Calculations on the point defect Cd_Al (q = 0) (site 1 of 2) in rhombohedral CdAl2SnO6 (space group No. 146) (40-atom cell, from the pure elements) with DFT (r2SCAN) (remark: doubtful) yield a defect formation enthalpy ΔH_f of 7.8 eV.

With DFT (r2SCAN), we obtain for a neutral W-on-Si antisite (next to 2 Mo, 8 Si and 4 W) in WMoSi2 (space group P4mm) (32-atom cell, from the pure elements) a defect formation enthalpy ΔH_f of 2.7 eV.

With SevenNet-0 (machine-learned potential), we obtain for the point defect O_i (q = 0) in cubic ordered Hf0.75Ti0.25O2 (space group No. 215) (24-atom cell, from the pure elements) a defect formation enthalpy ΔH_f of 2.5 eV.

Calculations on the point defect V_P (q = 0) (site 3 of 4) in rhombohedral CdAl4P4Se (space group No. 160) (40-atom cell, from the pure elements) with PET-OMat-S (machine-learned potential) yield a defect formation enthalpy ΔH_f of 3.8 eV.

With hybrid DFT (HSE06), we obtain for a neutral Ba interstitial in Ba2Sr7 (space group P-3m1) (36-atom cell, Ba-rich) (remark: doubtful: it includes the strain energy of another functional's geometry) a defect formation enthalpy ΔH_f of 1.4 eV.

Calculations on a neutral N vacancy (next to 3 Ta and 3 W) in Ta2WN3 (space group P-6m2) (24-atom cell, from the pure elements) with DFT-PBEsol yield a defect formation enthalpy ΔH_f of 2.3 eV.

Calculations on a neutral Pd-on-S antisite in PdPS (space group P213) (24-atom cell, from the pure elements) with DFT (LDA) (remark: doubtful: it includes the strain energy of another functional's geometry) yield a defect formation enthalpy ΔH_f of 1.8 eV.

Calculations on a neutral Pt vacancy in PtTe2 (space group Pa-3) (24-atom cell, Pt-rich) with PET-OMat-S (machine-learned potential) yield a defect formation enthalpy ΔH_f of 0.5 eV.

Calculations on the point defect N_i (q = 0) in orthorhombic Ir3B2 (space group No. 43) (30-atom cell, B-rich) with PET-OMAD-S (machine-learned potential) yield a defect formation enthalpy ΔH_f of 3.2 eV.

Calculations on a neutral Zn vacancy (next to 4 S) in Mg2Zn4S5Te (space group P3) (36-atom cell, from the pure elements) with SevenNet-0 (machine-learned potential) yield a defect formation enthalpy ΔH_f of 2.5 eV.

Calculations on the point defect Mg_i (q = 0) in rhombohedral Mg6Ga5N (space group No. 167) (24-atom cell, from the pure elements) with DFT-PBEsol yield a defect formation enthalpy ΔH_f of 1.1 eV.

Calculations on the point defect B_i (q = 0) in rhombohedral ordered CoGe0.375Si0.625 (space group No. 146) (64-atom cell, from the pure elements) with WC (remark: doubtful: it includes the strain energy of another functional's geometry) yield a defect formation enthalpy ΔH_f of 2.6 eV.